[r2SCAN+rVV10] Hf3ZnN (space group Cmcm): elongation of the equilibrium crystal shape = 1.01, flatness of the crystal's equilibrium form = 1.05, Wulff area fraction of the main facet family = 28.5 %, average surface energy of the equilibrium crystal shape = 2.39 J/m2, E_f of a 5 nm nanoparticle = -0.712 eV atom⁻¹, degree of sphericity of the equilibrium crystal habit = 0.95
[r2SCAN+rVV10] cobalt blue (CoAl2O4): modulus of rigidity = 98 GPa, elastic modulus (E) = 255 GPa; vs experiment: Young's modulus 285 GPa (ceramic, 298 K, extrapolated to zero porosity)
[r²SCAN] Zr4C3Bi (space group P6_3/mmc): mass per unit volume = 7.99 g/cm³, ΔE vs. competing phases = 5 meV atom⁻¹, cohesive energy (E_coh) = 6.87 eV atom⁻¹, electronic density of states at the Fermi level N(EF) = 0.28 per eV per atom
[r²SCAN] Ba3Cu2O5 (space group Immm): bulk modulus B0 = 98 GPa
[r²SCAN] MgSbF5 (space group P2_1/c): electronic dielectric permittivity εel (r2SCAN meta-GGA) = 2.49
[an optimally tuned hybrid (PBE-based)] ZnIn2SeS3 (space group P2/m): optimally tuned short-range exact-exchange fraction = 35.0 %, position variance ⟨r²⟩ − ⟨r⟩² of the tuning Wannier function = 2.39 Å²
[r²SCAN] K4OsO4 (space group C2/m): mean atomic volume = 19.0 Å³/atom
[a calculation of effective masses (r2SCAN on HSE06's structure, without spin-orbit coupling)] Mg4HgS5 (space group R3m): splitting between the spin-up and spin-down conduction band minima = 0.00 eV, CB to CB+1 separation ΔE at the CBM k-point = 1.72 eV, smallest separation ΔE_min to the next band for near-edge hole states = 0.00 eV, hole effective mass in the lightest direction = 0.70 m_0, magnitude of the exchange splitting of the valence band edge = 0.00 eV, separation ΔE between the top valence band and the next lower band at the hole band edge = 0.00 eV
[G0W0@r2SCAN] InAsO3 (space group R3m): one-shot GW band gap = 5.20 eV
[r²SCAN] Hf3Fe2Si3 (space group Cmcm): total magnetic moment per atom = 0.00 μ_B/atom
[the study of a defect (r2SCAN, along one configuration coordinate)] LaP7 (space group P2_1/c), point defect Ga(P): defect luminescence FWHM at 300 K = 0.33 eV, HR factor of the defect = 21.3
[RPBE] Ti6C (space group P-31m), (10-10) surface plane: Ead of H using RPBE = -0.84 eV
[r²SCAN] LiOs2O6 (space group P321): bulk modulus B0 = 215 GPa
[G0W0@r2SCAN] BeSiAsP (space group Cc), start: r²SCAN: minimum direct gap from r²SCAN-based G₀W₀ = 1.98 eV, direct QP gap minus fundamental QP gap (G_0W_0 from r2SCAN) = 0.00 eV
[the study of a defect (r2SCAN, against HSE06's band edges, with one trapped carrier's self-interaction removed)] Ca2Ge7O16 (space group P-4b2), point defect Sr(i): E_form (mid-gap Fermi level, growth conditions favoring the defect) = -1.01 eV, interstitial formation energy at mid-gap (elemental reference) = -5.53 eV
[r2SCAN+rVV10] AgHg2BSe4 (space group Pmn2_1): mean atomic volume = 23.6 Å³/atom
[HSE] beta-Li2TiO3 (space group C2/c): total magnetic moment per atom = 0.00 μ_B/atom
[PET-MAD, on structures that it relaxed and DFT didn't] HfCrSi (space group Pnma), (2 1 0) surface plane (remark: on (210), with the saddle 0.55 eV below the gas): dissociative adsorption barrier of gas-phase NH3 (MLIP, on MLIP-relaxed structures) = 0.00 eV
[r2SCAN+rVV10] Ge2Te3 (space group C2/m): exfoliation energy normalised by in-plane area = 14.7 meV/Å², monolayer ionization potential = 5.529 eV, net magnetic moment per unit area of a freestanding monolayer = 0 μB per nm², theoretical ΔE (lowest direct gap − fundamental gap, free-standing 1L) = 0.13 eV, theoretical Eg(monolayer) − Eg(bulk) = 0.65 eV
[r2SCAN+U] PbVO(P2O7) (space group P212121): modulus of rigidity = 46 GPa, elastic modulus (E) = 115 GPa
[r²SCAN] MgAuZn2 (space group Cmcm): modulus of rigidity = 17 GPa, elastic modulus (E) = 47 GPa
[r²SCAN] HoZr2Pb (space group Cmcm): mean atomic volume = 25.9 Å³/atom
[r²SCAN] Sc2Pd3Ag3 (space group Pmmm): bulk modulus B0 = 126 GPa
[r2SCAN+rVV10] CuAu-type InGaP2: modulus of rigidity = 43 GPa, elastic modulus (E) = 110 GPa